Calculated properties

[DD-PBE0 on HSE06 geometries] InGaZnO4 [#10], magnesium atom occupying a zinc lattice site adjacent to a tungsten atom occupying an indium lattice site, Ga and Zn ordered in rows, charge +1, spin 1, on the In site with 6 O at a mean 2.19 Å, about C1 symmetry, nucleus: In with 6 O at 2.14 to 2.23 Å, 3.34 Å from the atom with the most spin (remark: sensitive to the k-mesh): ¹¹⁵In nuclear quadrupole coupling constant = 154 MHz, net unpaired spin inside the atomic Voronoi polyhedron = 0.017 electrons